Simulation summary

A surface Si atom (bonded to 3 N, and to N of the adsorbate; 0.2 Å above the adsorbate-free surface's top heavy atom) beside intact adsorbed aniline on adsorbate-free β-Si₃N₄(101̄0) (at a coverage of 0.76/nm²) was studied in r2SCAN ΔSCF on r2SCAN+rVV10 geometries (remark: its lab check passed, but had no case like this; at best metastable, as a reacted form is lower; a bond of the surface opens), where its Si 2p3/2 BE (vs. E_vac of the adsorbate-free surface, one-point calibration to experiment) equals 108.30 eV, its ΔBE(Si 2p3/2) vs. the substrate peak equals 0.91 eV, its Si 2p3/2 initial-state shift vs. the substrate line equals 0.82 eV and its screening component of the substrate-referenced silicon 2p3/2 binding-energy shift equals 0.09 eV.